First-principles data

* V4CTe5 in C2/m: r²SCAN+rVV10 logarithmic derivative of the magnetic moment with respect to volume 1.52, bulk modulus B 26.9 GPa
* Ni-Pt-Al compound Ni3Pt4Al2 in C2/m: r²SCAN logarithmic derivative of the magnetic moment with respect to volume 2.61, bulk modulus B 217 GPa